Relaxed structures from a DFT study of an O vacancy near the interface of SiO2 on the polar faces of Al0.25Ga0.75N

They can include metastable forms and reference structures, such as a clean host or a free molecule. Learned potentials proposed many of the starting structures, and made any amorphous part.

A periodic cell (Al20Ga59H6N75O72Si33), relaxed in r2SCAN:
265
Lattice="11.4786 0 0 -0.4415 11.4701 0 0.8757 -0.6175 24.9292" pbc="T T T"
N 2.213 8.724 0.32
N 8.404 7.127 0.498
N 4.56 10.982 0.544
N 9.344 4.098 0.624
N 0.097 6.404 0.582
N 6.181 4.812 0.714
N 3.251 5.635 0.676
N 5.346 7.848 0.661
N 1.804 0.29 0.768
N 7.167 1.834 0.838
N 0.975 3.315 0.79
N 10.679 9.485 0.793
N 7.714 10.25 0.808
N 10.314 1.064 0.88
N 4.061 2.605 0.902
Ga 7.965 5.332 1.238
Ga 1.872 6.941 1.221
Ga 10.208 7.646 1.204
Ga 4.04 9.226 1.184
Al 0.979 9.963 1.223
Ga 6.727 0.018 1.326
Ga 3.666 0.757 1.256
Ga 11.094 4.625 1.29
Ga 7.139 8.458 1.314
Al 0.541 1.564 1.397
Ga 8.958 2.326 1.369
Ga 2.729 3.888 1.39
Al 4.968 6.092 1.361
Al 9.417 10.79 1.402
Ga 5.84 3.087 1.473
N 1.047 9.911 3.138
N 3.664 0.791 3.232
N 11.12 4.638 3.225
N 7.978 5.388 3.215
N 1.916 6.949 3.195
N 10.221 7.655 3.168
N 7.098 8.43 3.245
N 4.047 9.164 3.178
N 6.718 0.033 3.272
N 0.579 1.581 3.262
N 8.924 2.353 3.309
N 2.755 3.937 3.316
N 4.954 6.156 3.252
N 9.388 10.737 3.27
N 5.851 3.147 3.38
Ga 1.894 0.263 3.843
Al 2.325 8.698 3.845
Ga 10.725 9.443 3.829
Ga 10.274 1.069 3.896
Ga 7.158 1.823 3.945
Ga 4.065 2.59 3.919
Ga 0.979 3.375 3.909
Ga 9.341 4.155 3.901
Al 6.265 4.914 3.908
Al 3.21 5.685 3.882
Ga 0.11 6.424 3.851
Ga 8.459 7.162 3.875
Al 5.365 7.928 3.852
Ga 7.606 10.224 3.901
Ga 4.515 10.968 3.89
N 1.888 0.293 5.786
N 10.268 1.073 5.826
N 0.947 3.403 5.839
N 9.396 4.174 5.844
N 6.277 4.928 5.799
N 3.185 5.708 5.779
N 0.139 6.406 5.814
N 8.476 7.2 5.822
N 5.364 7.98 5.756
N 2.357 8.688 5.765
N 10.724 9.465 5.77
N 7.575 10.27 5.849
N 7.143 1.803 5.877
N 4.065 2.605 5.855
N 4.55 10.966 5.854
Ga 0.564 1.583 6.443
Ga 8.933 2.359 6.445
Ga 2.735 3.914 6.445
Al 11.136 4.655 6.437
Al 1.882 6.935 6.4
Ga 10.255 7.7 6.444
Al 4.092 9.211 6.427
Ga 1.006 9.98 6.421
Ga 9.388 10.741 6.426
Al 6.722 0.053 6.464
Ga 3.65 0.802 6.459
Ga 5.846 3.146 6.487
Ga 8.03 5.42 6.513
Ga 4.963 6.201 6.498
Ga 7.13 8.466 6.481
N 11.142 4.638 8.318
N 1.891 6.92 8.294
N 4.138 9.199 8.337
N 6.729 0.092 8.355
N 3.628 0.86 8.415
N 0.601 1.553 8.381
N 8.931 2.363 8.363
N 5.816 3.205 8.442
N 2.777 3.886 8.382
N 10.236 7.737 8.387
N 7.098 8.456 8.44
N 1.022 10.049 8.376
N 9.404 10.742 8.357
N 7.988 5.415 8.465
N 5.02 6.215 8.491
Ga 0.082 6.433 8.936
Ga 2.338 8.719 8.897
Al 1.897 0.327 8.99
Ga 10.262 1.077 8.965
Ga 7.163 1.899 9.039
Al 4.079 2.65 8.964
Ga 0.995 3.366 9.025
Ga 9.376 4.143 9.023
Ga 3.235 5.655 9.043
Ga 7.626 10.26 8.986
Ga 4.535 11.013 8.987
Ga 8.473 7.213 9.107
Al 5.391 7.981 9.138
Ga 10.735 9.507 9.063
Al 6.276 4.925 9.165
N 4.054 2.683 10.819
N 2.332 8.653 10.827
N 1.918 0.344 10.919
N 10.263 1.112 10.867
N 9.396 4.1 10.933
N 11.599 6.467 10.855
N 7.671 10.291 10.896
N 7.212 1.933 10.987
N 0.969 3.297 10.964
N 3.174 5.695 11.031
N 8.498 7.234 11.048
N 4.52 11.014 10.97
N 6.272 4.927 11.137
N 5.33 8.073 11.115
N 10.79 9.56 11.056
Al 1.841 6.926 11.206
Ga 3.703 0.922 11.375
Ga 6.773 0.116 11.493
Al 0.522 1.532 11.519
Ga 11.166 4.652 11.527
Al 8.992 2.366 11.573
Al 3.936 9.32 11.613
Ga 1.151 10.017 11.554
Ga 9.412 10.828 11.554
Ga 5.772 3.079 11.695
Ga 2.712 3.866 11.702
Ga 8.132 5.402 11.7
Ga 10.297 7.726 11.736
Ga 7.195 8.553 11.689
Ga 4.939 6.233 11.838
O 2.788 9.81 12.999
O 11.772 1.002 13.155
O 5.034 2.282 13.244
H 2.725 3.796 13.228
H 10.513 7.838 13.246
O 7.014 0.066 13.258
O 9.375 2.196 13.255
O 11.399 5.113 13.26
O 8.719 5.296 13.407
O 7.529 9.013 13.437
O 4.909 6.249 13.673
O 9.15 11.099 13.687
Si 10.374 1.147 13.959
Si 7.553 10.517 14.009
Si 10.114 5.257 14.218
Si 3.104 9.556 14.625
Si 5.205 2.53 14.847
O 3.311 7.966 14.812
O 4.54 10.272 14.777
O 6.417 3.635 14.912
Si 4.136 6.585 15.059
O 10.185 6.586 15.18
O 10.188 4.05 15.289
O 2.991 5.459 15.353
O 10.728 1.534 15.487
O 7.039 10.664 15.541
O 3.838 3.03 15.604
O 1.957 10.161 15.555
O 5.665 1.202 15.653
Si 5.92 -0.381 15.81
O 1.212 3.383 15.865
O 7.851 5.72 15.993
Si 11.12 3.016 16.081
Si 2.675 4.06 16.113
Si 7.178 4.234 16.202
Si 9.092 6.768 16.34
O 5.12 6.747 16.393
O 8.833 8.369 16.548
O 11.045 9.932 16.515
O 8.145 3.102 16.84
Si 1.177 9.573 16.956
O 5.995 4.463 17.3
Si 9.707 9.53 17.309
O 5.049 10.592 17.284
O 10.638 3.061 17.642
O 2.636 4.445 17.7
Si 5.683 5.988 17.743
O 8.789 10.832 17.657
O 9.597 6.256 17.801
O 1.55 10.778 18.13
Si 9.089 3.011 18.16
O 7.048 6.464 18.55
O 10.181 9.004 18.791
O 4.511 5.925 18.859
Si 5.13 10.917 18.855
Si 8.642 0.036 19.014
O 8.863 1.637 18.974
Si 8.532 5.873 18.957
O 8.642 4.256 19.129
Si 3.393 4.775 19.081
O 7.092 -0.268 19.23
O 4.724 0.79 19.154
O 4.032 3.375 19.531
Si 1.872 -0.203 19.651
O 4.602 9.593 19.673
O 2.279 1.371 19.823
Si 3.829 1.85 19.981
O 2.487 7.995 20.186
Si 10.238 9.863 20.163
O 2.471 5.368 20.318
O 9.011 6.561 20.346
O 8.924 10.795 20.291
O 11.452 10.918 20.258
O 11.705 6.544 20.68
Si 3.401 9.259 20.683
O 2.445 10.545 20.729
Si 1.808 6.724 20.862
Si 10.268 7.088 21.189
O 10.337 8.696 21.293
O 4.356 1.894 21.509
O 5.812 -0.307 22.011
O 3.781 8.782 22.216
Si 5.213 1.069 22.561
O 1.883 7.038 22.643
O 10.115 6.434 22.7
O 11.432 4.122 23.172
O 5.347 4.171 23.166
O 6.131 8.569 23.161
O 10.115 1.813 23.349
O 8.719 4.012 23.314
O 2.731 4.562 23.329
O 1.493 0.74 23.409
O 6.359 1.851 23.412
O 7.35 6.19 23.388
Si 2.807 8.297 23.419
O 4.596 6.561 23.481
O 8.676 8.288 23.488
O 1.898 9.671 23.55
Ga 5.975 10.314 23.483
O 7.713 10.866 23.545
O 4.078 0.461 23.644
Ga 1.142 5.37 23.63
O 10.287 10.265 23.603
Si 10.135 3.362 23.737
Ga 6.975 3.625 23.704
Si 8.884 6.714 23.708
Ga 11.228 0.511 23.826
Si 4.178 4.995 23.816
Si 6.094 7.162 23.817
Si 2.646 -0.221 23.929
Si 8.802 9.801 23.969
H 8.003 1.182 24.743
H 1.897 2.678 24.695
H 11.474 8.993 24.706
H 5.06 2.034 24.819

A periodic cell (Al20Ga59H6N75O72Si33, charge +1, net moment 1 μB), relaxed in r2SCAN:
265
Lattice="11.4786 0 0 -0.4415 11.4701 0 0.8757 -0.6175 24.9292" pbc="T T T"
N 2.212 8.722 0.324
N 8.401 7.13 0.495
N 4.554 10.981 0.54
N 9.339 4.099 0.618
N 0.094 6.403 0.578
N 6.177 4.812 0.708
N 3.246 5.635 0.671
N 5.344 7.846 0.657
N 1.798 0.29 0.766
N 7.161 1.834 0.831
N 0.969 3.315 0.785
N 10.675 9.484 0.785
N 7.709 10.247 0.795
N 10.308 1.063 0.874
N 4.056 2.606 0.9
Ga 7.96 5.332 1.23
Ga 1.868 6.937 1.217
Ga 10.204 7.647 1.198
Ga 4.04 9.224 1.18
Al 0.973 9.963 1.22
Ga 6.724 0.018 1.317
Ga 3.66 0.759 1.251
Ga 11.087 4.623 1.285
Ga 7.134 8.458 1.308
Al 0.535 1.564 1.393
Ga 8.951 2.326 1.361
Ga 2.723 3.887 1.385
Al 4.964 6.091 1.356
Al 9.411 10.789 1.392
Ga 5.836 3.087 1.466
N 1.038 9.911 3.135
N 3.655 0.791 3.228
N 11.111 4.638 3.219
N 7.97 5.388 3.207
N 4.945 6.156 3.246
N 1.908 6.948 3.189
N 10.213 7.655 3.161
N 7.09 8.43 3.237
N 4.038 9.163 3.171
N 6.709 0.033 3.263
N 0.57 1.581 3.258
N 8.914 2.353 3.301
N 2.746 3.937 3.311
N 9.378 10.737 3.261
N 5.842 3.147 3.374
Ga 1.885 0.264 3.836
Ga 0.101 6.423 3.842
Al 5.357 7.927 3.844
Al 2.316 8.698 3.838
Ga 10.715 9.443 3.819
Ga 10.263 1.071 3.884
Ga 7.149 1.823 3.936
Ga 4.057 2.591 3.911
Ga 0.971 3.375 3.902
Ga 9.332 4.155 3.893
Al 6.256 4.914 3.9
Al 3.201 5.684 3.875
Ga 8.449 7.162 3.864
Ga 7.596 10.224 3.89
Ga 4.506 10.968 3.881
N 5.352 7.979 5.749
N 1.875 0.294 5.782
N 10.254 1.076 5.815
N 4.054 2.606 5.849
N 0.936 3.406 5.832
N 9.383 4.176 5.836
N 6.264 4.928 5.792
N 3.173 5.709 5.774
N 0.128 6.406 5.806
N 8.461 7.199 5.811
N 2.344 8.687 5.759
N 10.709 9.465 5.762
N 7.56 10.27 5.838
N 4.537 10.966 5.846
N 7.13 1.804 5.869
Ga 3.639 0.804 6.447
Ga 0.548 1.586 6.427
Ga 8.918 2.361 6.435
Ga 2.724 3.914 6.437
Al 11.123 4.655 6.427
Al 1.87 6.934 6.392
Ga 10.24 7.696 6.425
Al 4.08 9.21 6.416
Ga 0.993 9.979 6.406
Ga 9.37 10.745 6.407
Al 6.708 0.055 6.452
Ga 5.834 3.147 6.48
Ga 8.017 5.42 6.503
Ga 4.951 6.2 6.49
Ga 7.117 8.465 6.468
N 6.71 0.094 8.345
N 11.126 4.64 8.309
N 1.877 6.921 8.29
N 4.122 9.197 8.328
N 9.379 10.749 8.338
N 3.614 0.862 8.41
N 0.581 1.559 8.366
N 8.914 2.366 8.355
N 5.802 3.207 8.438
N 2.765 3.887 8.377
N 10.215 7.73 8.368
N 7.084 8.456 8.427
N 1.002 10.047 8.369
N 7.972 5.414 8.457
N 5.006 6.213 8.485
Ga 10.244 1.082 8.949
Ga 0.064 6.434 8.922
Ga 2.326 8.717 8.88
Al 1.876 0.334 8.955
Ga 7.145 1.899 9.03
Al 4.067 2.654 8.958
Ga 0.981 3.371 9.012
Ga 9.36 4.146 9.013
Ga 3.223 5.655 9.036
Ga 10.696 9.502 9.017
Ga 7.603 10.261 8.97
Ga 4.52 11.008 8.973
Ga 8.454 7.21 9.094
Al 5.378 7.979 9.126
Al 6.263 4.925 9.161
N 4.04 2.679 10.822
N 11.579 6.472 10.842
N 2.309 8.662 10.825
N 1.889 0.344 10.893
N 10.246 1.116 10.854
N 9.381 4.104 10.926
N 7.643 10.293 10.881
N 7.194 1.931 10.98
N 0.958 3.301 10.952
N 3.159 5.701 11.028
N 8.479 7.232 11.037
N 10.736 9.553 11.009
N 4.499 11.005 10.959
N 6.257 4.929 11.143
N 5.318 8.071 11.098
Al 1.82 6.926 11.193
Ga 3.679 0.909 11.317
Ga 1.075 10.01 11.401
Ga 6.749 0.117 11.486
Al 0.502 1.543 11.503
Ga 11.152 4.655 11.514
Ga 9.379 10.835 11.524
Al 8.972 2.371 11.556
Al 3.93 9.308 11.621
Ga 5.761 3.079 11.7
Ga 2.698 3.867 11.701
Ga 8.122 5.404 11.703
Ga 10.271 7.72 11.72
Ga 7.179 8.552 11.675
Ga 4.925 6.241 11.831
O 11.765 1.023 13.145
O 2.905 9.693 13.064
O 9.355 2.213 13.242
H 2.721 3.796 13.227
O 11.415 5.119 13.244
H 10.515 7.864 13.225
O 6.991 0.046 13.252
O 5.062 2.316 13.27
O 8.74 5.322 13.405
O 7.539 9.009 13.422
O 9.149 11.111 13.648
O 4.87 6.351 13.666
Si 10.359 1.166 13.932
Si 7.559 10.514 13.987
Si 10.137 5.265 14.21
Si 3.18 9.523 14.677
Si 5.246 2.54 14.87
O 6.446 3.657 14.945
O 4.587 10.264 14.874
O 3.306 7.966 15.043
Si 4.161 6.584 15.104
O 10.23 6.586 15.185
O 10.22 4.053 15.279
O 3.034 5.432 15.365
O 10.722 1.535 15.466
O 7.106 10.678 15.535
O 3.873 3.007 15.646
O 1.996 10.171 15.56
O 5.722 1.211 15.671
Si 5.997 -0.366 15.851
O 1.245 3.364 15.864
O 7.911 5.709 16.025
Si 11.146 3.013 16.069
Si 2.706 4.041 16.131
Si 7.23 4.223 16.235
O 5.19 6.703 16.403
Si 9.147 6.766 16.354
O 8.91 8.38 16.546
O 11.021 10.04 16.469
Si 0.969 10.834 16.633
O 8.195 3.079 16.853
Si 9.723 9.56 17.322
O 5.169 10.612 17.335
O 6.066 4.441 17.354
O 10.685 3.044 17.636
O 2.652 4.448 17.716
O 8.777 10.825 17.7
Si 5.739 5.969 17.768
O 9.653 6.281 17.821
Si 9.143 3.002 18.174
O 1.566 10.709 18.175
O 7.098 6.466 18.569
O 10.301 9.05 18.763
O 4.547 5.926 18.864
Si 5.183 10.925 18.908
O 8.934 1.636 19.01
Si 8.583 5.875 18.969
Si 8.671 0.043 19.073
O 8.706 4.259 19.129
Si 3.428 4.777 19.089
O 4.735 0.78 19.163
O 7.124 -0.222 19.337
O 4.074 3.376 19.523
Si 1.904 -0.187 19.697
O 4.635 9.587 19.688
O 2.306 1.383 19.805
Si 3.862 1.86 19.984
O 2.499 7.997 20.186
Si 10.296 9.86 20.172
O 2.52 5.371 20.333
O 8.967 10.761 20.315
O 11.48 10.952 20.278
O 9.052 6.566 20.358
O 11.742 6.511 20.692
Si 3.432 9.248 20.695
O 2.481 10.543 20.73
Si 1.842 6.717 20.883
Si 10.313 7.072 21.205
O 10.415 8.682 21.279
O 4.359 1.899 21.516
O 5.799 -0.31 22.016
O 3.796 8.772 22.224
Si 5.214 1.071 22.571
O 1.899 7.038 22.649
O 10.143 6.434 22.717
O 11.435 4.111 23.165
O 5.348 4.172 23.161
O 6.141 8.568 23.16
O 10.108 1.811 23.343
O 8.72 4.016 23.305
O 2.732 4.563 23.321
O 1.49 0.732 23.397
O 6.363 1.851 23.413
O 7.357 6.192 23.383
Si 2.818 8.294 23.43
O 4.598 6.563 23.479
O 8.69 8.288 23.462
O 1.91 9.669 23.544
Ga 5.975 10.311 23.483
O 7.711 10.867 23.533
O 4.073 0.47 23.648
Ga 1.14 5.358 23.633
O 10.285 10.267 23.59
Si 10.132 3.36 23.731
Ga 6.977 3.629 23.699
Si 8.89 6.717 23.704
Ga 11.225 0.512 23.821
Si 4.178 4.995 23.811
Si 6.098 7.16 23.813
Si 2.644 -0.221 23.929
Si 8.801 9.8 23.955
H 7.996 1.183 24.735
H 1.892 2.676 24.69
H 11.471 8.992 24.698
H 5.054 2.038 24.818

A periodic cell (Al20Ga59H6N75O72Si33), relaxed in r2SCAN:
265
Lattice="11.4786 0 0 -0.4415 11.4701 0 0.8757 -0.6175 24.9292" pbc="T T T"
N 2.216 8.72 0.319
N 8.407 7.127 0.493
N 4.562 10.98 0.542
N 9.345 4.097 0.62
N 0.1 6.402 0.578
N 6.183 4.81 0.71
N 3.253 5.632 0.673
N 5.349 7.845 0.659
N 1.807 0.288 0.764
N 7.168 1.833 0.835
N 0.976 3.314 0.786
N 10.682 9.483 0.788
N 7.716 10.247 0.802
N 10.315 1.062 0.874
N 4.063 2.604 0.9
Ga 7.967 5.331 1.233
Ga 1.874 6.938 1.219
Ga 10.211 7.645 1.201
Ga 4.043 9.223 1.182
Al 0.981 9.961 1.219
Ga 6.73 0.017 1.323
Ga 3.667 0.756 1.254
Ga 11.095 4.623 1.287
Ga 7.141 8.456 1.311
Al 0.543 1.562 1.392
Ga 8.96 2.324 1.364
Ga 2.73 3.885 1.387
Al 4.97 6.09 1.358
Al 9.419 10.788 1.397
Ga 5.842 3.085 1.47
N 1.048 9.91 3.135
N 3.664 0.79 3.229
N 11.12 4.637 3.221
N 7.978 5.388 3.21
N 4.953 6.155 3.249
N 1.916 6.947 3.192
N 10.221 7.654 3.164
N 7.098 8.428 3.241
N 4.047 9.162 3.175
N 6.718 0.032 3.268
N 0.579 1.579 3.258
N 8.924 2.351 3.304
N 2.755 3.936 3.313
N 9.388 10.736 3.265
N 5.85 3.146 3.376
Ga 1.894 0.262 3.84
Ga 0.11 6.423 3.848
Al 5.365 7.926 3.85
Al 2.325 8.697 3.842
Ga 10.725 9.442 3.825
Ga 10.274 1.068 3.891
Ga 7.158 1.821 3.941
Ga 4.065 2.589 3.916
Ga 0.979 3.373 3.906
Ga 9.341 4.154 3.897
Al 6.265 4.913 3.904
Al 3.209 5.683 3.88
Ga 8.459 7.162 3.872
Ga 7.606 10.223 3.898
Ga 4.514 10.967 3.887
N 1.886 0.292 5.783
N 10.266 1.072 5.822
N 0.945 3.403 5.835
N 9.394 4.174 5.839
N 6.275 4.927 5.795
N 3.183 5.708 5.777
N 0.138 6.406 5.811
N 8.473 7.2 5.818
N 5.362 7.979 5.753
N 2.354 8.687 5.762
N 10.722 9.464 5.767
N 7.573 10.269 5.845
N 7.141 1.802 5.873
N 4.063 2.604 5.852
N 4.547 10.965 5.851
Ga 0.562 1.582 6.439
Ga 8.93 2.359 6.441
Ga 2.734 3.913 6.443
Al 11.135 4.654 6.433
Al 1.881 6.934 6.399
Ga 10.253 7.699 6.44
Al 4.09 9.21 6.426
Ga 1.004 9.978 6.419
Ga 9.385 10.741 6.422
Al 6.718 0.052 6.46
Ga 3.647 0.801 6.457
Ga 5.843 3.146 6.484
Ga 8.028 5.42 6.508
Ga 4.961 6.2 6.497
Ga 7.127 8.465 6.478
N 11.139 4.639 8.313
N 1.888 6.921 8.293
N 4.133 9.197 8.335
N 6.723 0.091 8.351
N 3.623 0.86 8.414
N 0.597 1.553 8.376
N 8.927 2.364 8.358
N 5.811 3.205 8.437
N 2.774 3.886 8.38
N 10.231 7.737 8.383
N 7.093 8.455 8.437
N 1.018 10.048 8.375
N 9.399 10.742 8.352
N 7.985 5.415 8.459
N 5.017 6.214 8.49
Ga 0.078 6.434 8.933
Ga 2.334 8.719 8.899
Al 1.891 0.327 8.988
Ga 10.258 1.077 8.959
Ga 7.156 1.898 9.031
Al 4.075 2.65 8.964
Ga 0.991 3.367 9.021
Ga 9.372 4.145 9.016
Ga 3.232 5.655 9.042
Ga 7.621 10.26 8.982
Ga 4.529 11.011 8.985
Ga 8.469 7.213 9.102
Al 5.385 7.981 9.138
Ga 10.729 9.507 9.059
Al 6.275 4.924 9.161
N 4.05 2.682 10.82
N 2.326 8.653 10.832
N 1.907 0.344 10.919
N 10.256 1.114 10.86
N 9.391 4.104 10.926
N 11.594 6.469 10.851
N 7.663 10.291 10.891
N 7.203 1.931 10.976
N 0.965 3.298 10.959
N 3.171 5.696 11.031
N 8.492 7.235 11.043
N 4.51 11.011 10.968
N 6.273 4.927 11.132
N 5.322 8.073 11.117
N 10.781 9.561 11.051
Al 1.835 6.925 11.207
Ga 3.693 0.92 11.372
Ga 6.764 0.116 11.487
Al 0.512 1.537 11.517
Ga 11.162 4.652 11.522
Ga 1.139 10.016 11.548
Ga 9.402 10.831 11.549
Al 8.98 2.369 11.553
Al 3.927 9.321 11.623
Ga 5.77 3.081 11.694
Ga 2.708 3.865 11.702
Ga 8.132 5.404 11.701
Ga 10.29 7.726 11.733
Ga 7.189 8.552 11.684
Ga 4.94 6.229 11.833
O 2.788 9.801 13.019
O 11.747 1.026 13.156
O 9.338 2.208 13.238
H 2.721 3.794 13.228
H 10.511 7.841 13.242
O 6.99 0.052 13.253
O 5.049 2.302 13.252
O 11.41 5.11 13.254
O 8.735 5.317 13.405
O 7.527 9.008 13.432
O 4.931 6.222 13.668
O 9.134 11.109 13.665
Si 10.339 1.167 13.944
Si 7.544 10.514 13.999
Si 10.13 5.263 14.217
Si 3.111 9.539 14.647
O 3.349 7.952 14.804
O 4.533 10.285 14.798
Si 5.225 2.545 14.854
O 6.437 3.651 14.92
Si 4.162 6.569 15.053
O 10.22 6.59 15.18
O 10.197 4.059 15.29
O 3.005 5.459 15.358
O 10.664 1.553 15.474
O 7.046 10.664 15.533
O 3.857 3.038 15.613
O 1.975 10.048 15.623
O 5.685 1.213 15.657
Si 5.932 -0.372 15.815
O 1.213 3.401 15.845
O 7.886 5.737 16.004
Si 11.127 3.012 16.076
Si 2.679 4.056 16.111
Si 7.209 4.247 16.204
Si 9.132 6.79 16.343
O 5.144 6.74 16.388
O 8.915 8.4 16.534
O 11.043 10.068 16.464
Si 0.988 10.992 16.619
O 8.166 3.106 16.84
O 6.029 4.468 17.308
Si 9.761 9.587 17.292
O 5.08 10.599 17.292
O 10.655 3.062 17.642
O 2.635 4.45 17.7
Si 5.704 5.99 17.743
O 8.781 10.84 17.667
O 9.622 6.284 17.81
Si 9.108 3.014 18.162
O 1.564 10.637 18.212
O 7.064 6.476 18.552
O 4.522 5.926 18.849
O 10.277 9.061 18.759
Si 5.145 10.919 18.864
Si 8.65 0.042 19.027
O 8.877 1.645 18.985
Si 8.549 5.883 18.954
O 4.731 0.789 19.149
O 8.665 4.267 19.122
Si 3.404 4.776 19.076
O 7.1 -0.255 19.26
O 4.041 3.376 19.524
Si 1.889 -0.211 19.69
O 4.609 9.593 19.673
O 2.293 1.367 19.819
Si 3.841 1.852 19.976
O 2.484 8.005 20.182
Si 10.273 9.878 20.157
O 2.49 5.377 20.316
O 9.022 6.568 20.347
O 8.943 10.786 20.288
O 11.467 10.951 20.314
O 11.717 6.537 20.678
Si 3.412 9.259 20.689
O 2.469 10.553 20.769
Si 1.819 6.726 20.865
Si 10.282 7.089 21.187
O 10.36 8.696 21.273
O 4.368 1.896 21.503
O 5.812 -0.312 22.012
O 3.793 8.765 22.215
Si 5.218 1.068 22.558
O 1.889 7.037 22.642
O 10.127 6.437 22.699
O 11.435 4.119 23.168
O 5.35 4.167 23.164
O 6.138 8.567 23.163
O 10.117 1.811 23.345
O 8.722 4.012 23.309
O 2.735 4.562 23.324
O 1.496 0.737 23.405
O 6.366 1.848 23.409
O 7.357 6.189 23.384
Si 2.816 8.293 23.42
O 4.602 6.558 23.48
O 8.682 8.287 23.478
O 1.91 9.668 23.546
Ga 5.979 10.313 23.483
O 7.717 10.866 23.54
O 4.08 0.467 23.642
Ga 1.145 5.366 23.628
O 10.29 10.262 23.597
Si 10.138 3.36 23.733
Ga 6.98 3.623 23.7
Si 8.89 6.715 23.703
Ga 11.231 0.509 23.819
Si 4.182 4.992 23.813
Si 6.099 7.16 23.816
Si 2.651 -0.222 23.924
Si 8.805 9.8 23.963
H 8.003 1.181 24.739
H 1.899 2.676 24.691
H 11.477 8.991 24.701
H 5.061 2.033 24.817
